First-principles data

At the PBEsol level, a neutral Te-on-Sc antisite defect (TeSc) (next to 3 As and 3 Te) in Sc3As2Te [P63/mmc] (48-atom cell, chemical potentials of the pure elements) shows an E_f of 4.77 eV.

At the PBEsol level, a neutral Na vacancy defect (VNa) in CdNa2Br4 [Cmmm] (28 atoms per supercell) shows a net spin magnetisation per cell of 0.999 μB and a maximum spin magnetic moment on a single atom of 0.089 μB.

At the r²SCAN level, the (110) surface of Hf5Zn3 [P4/mmm] (4.5 Å film) shows a density of states within about 0.2 eV of the Fermi energy of 1.181 states/eV per atom.

According to LDA, substitutional W on the vanadium site (W_V) in Rh3V [Pm-3m] (substitution level 1/8) (remark: doubtful: it includes the strain energy of another functional's geometry) has a substitutional energy of 0.49 eV.